First-principles data

GAM gives a substitutional P impurity at the Te site in Hf3Te (No. 1) (site fraction 1/8) (remark: doubtful: it includes the strain energy of another functional's geometry) a substitutional energy of -1.63 eV.
PET-MAD-S 1.6 (machine-learned potential) predicts that a substitutional Ge impurity at the Cu site (site 3 of 3) in η2-AlCu (site fraction 1/15) has a substitutional energy of 1.60 eV.